Simulation summary

According to r²SCAN+rVV10, a free-standing wurtzite (P6_3mc) AlN(0001) slab with 7 cation layers (2×2 periodicity with 3 × (OH⁻ on the positive-polarization face + H⁺ on the negative-polarization face), Y_Al doping of 1 per 33 Å² cell in the outermost cation layer at the negative-polarization face) (remark: this method missed its lab check; includes a lasting rearrangement of the host) has a segregation energy relative to the middle of the film (negative = favorable) of -0.094 eV per Y.
According to PBEsol on r²SCAN+rVV10 geometries, a free-standing (100) film of 6 cation layers cut from polar orthorhombic (Pca21) HfO2 (polar axis c, 1×2 cell, bare, doped with 1 Y for Hf and 1 interstitial H per 51 Å² cell, dopants in the second cation layer) (remark: the same calculation in r2SCAN+rVV10 missed its lab check; includes a move of the H to the surface; the doped film is only metastable with the dopants in the middle) has a segregation energy relative to the middle of the film (negative = favorable) of -0.969 eV per Y.